Simulation summary

According to DFT (r2SCAN), Cu3AgZn4 in I4/mmm has a net magnetic moment μ of 0.0 μB/atom. According to DFT (r2SCAN), Li5MgZnAs3 in P3m1 has a net magnetic moment μ of 0.0 μB/atom. According to r²SCAN+U, NpWO6 in P4 has a net magnetic moment μ of 0.0 μB/atom. At the DFT (r2SCAN) level, HfTe5 in Cmcm shows a net magnetic moment μ of 0.0 μB/atom. According to hybrid DFT (HSE06), ordered AlAs0.2P0.8 in I-4 has a net magnetic moment μ of 0.0 μB/atom. At the DFT (r2SCAN) level, CuAlSi2As4 in Pc shows a net magnetic moment μ of 0.0 μB/atom. At the r²SCAN+rVV10 level, SrPbAlGeO6 in F-43m (remark: the magnetic order is undecided) shows a net magnetic moment μ of 0.0 μB/atom. According to r²SCAN+rVV10, TmMgAgAs2 in P3m1 (remark: 4f moments left out) has a net magnetic moment μ of 0.0 μB/atom. At the DFT (r2SCAN) level, Ca3MgB8O16 in Pc shows a net magnetic moment μ of 0.0 μB/atom. According to r²SCAN+U, NaFe2Rh3O8 in P4332 has a net magnetic moment μ of 0.0 μB/atom. According to DFT (r2SCAN), CdIn4P4S in R3m has a net magnetic moment μ of 0.0 μB/atom. According to DFT (r2SCAN), ZnAl2SnSb4 in I-42m has a net magnetic moment μ of 0.0 μB/atom.